When K4AgAuBi2 (C2/m, no. 12) (biaxial ε_∥ = +0.5%, (100) plane) is calculated with LAK, the orientationally averaged effective hole mass (harmonic average) is 1.238 m_0.